When Ag2Sc2TiS6 (space group P-31m, trigonal) is calculated with r2SCAN shifted to the HSE06 gap, the calculated onset energy in excess of the band gap E_g is 0.42 eV, the photon energy hν at the 10 per micron onset of direct absorption is 1.85 eV, the direct-transition absorption coefficient α(589 nm) is 28 per μm and the limiting efficiency of a 0.5-micrometre-thick solar cell based on the direct absorption spectrum is 20.0 %.